{"compound": "electron-impact cracking of GaH2F gas to GaHF⁺ + H + 2e⁻", "method": "PBE0-D3(BJ)//ωB97X-D3(BJ)", "remark": "not checked against measurements", "thermochemical threshold at 0 K [eV]": 11.17}
{"compound": "gas-phase dissociative ionization e⁻ + SiH3CH2SiH2Me → CH3SiH2CH2SiH2⁺ (rearranged) + H + 2 e⁻", "system": "parent molecule: 1,3-disilabutane", "method": "B2GP-PLYP-D3(BJ)//ωB97X-D3(BJ)", "remark": "not checked against measurements", "thermochemical threshold at 0 K [eV]": 10.08}
{"compound": "CH3C(CH)O* on Ru(0001)", "method": "r²SCAN+rVV10//rev-vdW-DF2", "remark": "the same calculation in rev-vdW-DF2 missed its lab check", "E_form (ref. CH4(g), H2O(g), H2(g)) [eV]": 2.29}
{"compound": "CH2I + H⁻ channel of DEA to gaseous CH3I", "method": "r²SCAN-D4//ωB97X-D3(BJ)", "remark": "not checked against measurements", "thermochemical threshold at 0 K [eV]": 3.39}
{"compound": "cubic carborundum (SiC)", "space_group": "F-43m", "system": "P on Si's site at the perfect screw dislocation, Burgers vector 1/2⟨110⟩, line along ⟨110⟩, core structure: glide set, reconstructed with a double period, one defect per 12.3 Å of line", "method": "r2SCAN", "shortest interatomic distance from P in the bulk crystal (charge state +1) [Å]": 1.82, "Lowdin charge of P, bulk defect in charge state +1 [e]": 1.29}
{"compound": "gas-phase oxidative addition CoCp(CO) + SiH4 → CoH(SiH3)Cp(CO)", "method": "ωB97M-V//ωB97X-D3(BJ)", "remark": "this method missed its lab check on transition metals' reaction enthalpies", "enthalpy of reaction at 298 K [kJ mol⁻¹]": -61.6, "reaction Gibbs energy ΔrG at 100 °C and 1 bar [kJ mol⁻¹]": -1.3, "reaction Gibbs energy ΔrG at 200 °C and 1 bar [kJ mol⁻¹]": 14.8, "reaction Gibbs energy ΔrG at 300 °C and 1 bar [kJ mol⁻¹]": 30.7, "reaction Gibbs energy ΔrG at 400 °C and 1 bar [kJ mol⁻¹]": 46.5}
{"compound": "gaseous W(CH3O)F5", "method": "ωB97X-D3(BJ)", "permanent dipole moment [D]": 4.65}
{"compound": "In2O3 (amorphous)", "system": "reaction In-O + HF → In-F + H-O of one molecule with one In-O bond, at one 2.05 Å bond picked for a low product, with the attacked In bonded to 5 O, and the leaving O to 3 In at angles of 100° and 141° to the bond", "method": "r²SCAN+rVV10", "remark": "this method missed its lab check on reaction energies; a learned potential made the glass; other bonds change too; the search is unsure in glasses with a metal; the molecule falls apart with no barrier; the attacked bond doesn't fully break", "reaction energy ΔE referenced to the isolated molecule and the bare glass, negative if favorable [eV]": -1.45}
{"compound": "unsupported (011) nanosheet comprising 8 cationic layers of m-HfO2 (P21/c)", "system": "with 2 H2O taken up on each face per 37 Å² cell", "method": "r²SCAN on r²SCAN+rVV10 geometries", "remark": "not checked against measurements", "E_form from bulk monoclinic P21/c and free molecular H2O at 0 K [meV per cation]": 44.5}
{"compound": "non-crystalline SiO2 with 4.1 surface OH groups per square nanometer", "system": "full inhibitor layer of butyl(dimethylamino)dimethylsilane (bound by SiMe2(nBu)(NMe2) + H* → SiC6H15* + C2H7N), 1.45 nm² cell, 2.1 molecules per nm²", "method": "r²SCAN+rVV10", "remark": "this method missed its lab check on layers' densities and losses; one patch of a glass that a learned potential made; the slab has a lower form", "layer-averaged reaction energy per molecule [eV]": -1.22, "reaction energy of re-inserting the least stable molecule into the layer [eV]": -1.32}
{"compound": "dissociative electron capture by gaseous CHFBr to give CHBr⁻ and atomic fluorine", "method": "r²SCAN-D4//ωB97X-D3(BJ)", "remark": "not checked against measurements", "thermochemical threshold at 0 K [eV]": 3.44}
{"compound": "tetragonal (P42/nmc) Hf0.5Zr0.5O2 co-doped with 6.25 at.% Ca and 6.25 at.% W (cation basis)", "system": "stress-free, one quasi-random Hf14Zr14Ca2W2O64 cell", "method": "PBEsol", "remark": "the same calculation in r2SCAN+rVV10 missed its lab check; the tetragonal cell is distorted, and is tetragonal only on average", "energy above the polar orthorhombic phase (Pca2_1) [meV per formula unit]": 10.1}
{"compound": "SiFCH3 surface species on a Mo3Si(110) slab with silicon termination", "method": "rev-vdW-DF2", "remark": "this method missed its lab check", "reaction energy of formation from gaseous CH4, SiH4, HF and H2 [eV]": -1.67}
{"compound": "gaseous P(NH2)3", "system": "name: triaminophosphine", "method": "ωB97X-D3(BJ)", "smallest phosphorus–nitrogen internuclear separation (central atom to ligand) [Å]": 1.695, "max. central atom-ligand distance d(P-N) [Å]": 1.728, "minimum bond angle θ(N–P–N) [deg]": 94, "largest N–P–N bond angle [deg]": 111}
{"compound": "Si–H bond cleavage in SiF3-H by H2O in aqueous solution", "system": "3 further explicit waters, in pure water, associative path", "method": "LC-ωPBE-D3(BJ)/SMD//B3LYP-D4", "remark": "this method missed its lab check", "reactant-complex free energy at 25 °C, referenced to the free reactants [kJ mol⁻¹]": 24.3, "Gibbs free energy of the first intermediate (adduct) relative to the separated reactants at 25 °C [kJ mol⁻¹]": 4.0, "ΔG(separated reactants → adduct Int2) at 25 °C [kJ mol⁻¹]": 8.0, "Gibbs energy of the third transition state relative to the separated reactants (Si-H breaks and 2 H transfers, 25 °C) [kJ/mol]": 61.9, "G(product complex) − G(separated reactants) at 25 °C [kJ mol⁻¹]": -69.9}
{"compound": "P at the Σ5 (001) twist GB in fcc Ir", "system": "one solute atom per 0.74 nm²", "method": "PBEsol", "remark": "only its sign in r2SCAN was checked against measurements", "Rice-Wang change in cleavage work per impurity atom (negative when embrittling), impurity left in place on cleavage [eV]": -1.81}